Calculated properties

Crystal  System  Method  Remark  Nuclear quadrupole coupling constant C_Q of ¹⁷O [MHz]
reduced-density amorphous InGaZnO4 (ρ = 4.75 g cm⁻³)  O atom (bonded to 2 In and 2 Zn; to 2 In and 1 Zn without the defect; 2.86 Å from the defect) at interstitial H (charge -1; as H on metal; nearest metals In at 1.7 Å, In at 3.0 Å, Ga at 3.2 Å, In at 3.3 Å and Zn at 3.6 Å)  LAK on r2SCAN geometries  such values missed their lab check; a learned potential made the glass; usually not the lowest form at this charge  4.66